{"formula": "Na5H4F", "sg": "R-3m, no. 166", "xc": "PET-MAD-S 1.6 (machine-learned potential)", "elastic constant C44 [GPa]": 22.78, "Poisson's ratio (Hill average)": 0.138, "longitudinal speed of sound in a polycrystal [km/s]": 5.667, "transverse speed of sound in a polycrystal [km/s]": 3.674, "elastic Debye temperature [K]": 507.4}
{"formula": "Y4MoAl3 intermetallic", "sg": "I4/mmm, no. 139", "xc": "PET-OMat-S (machine-learned potential)", "lowest optical phonon at the zone centre (negative if imaginary) [cm⁻¹]": 62.60}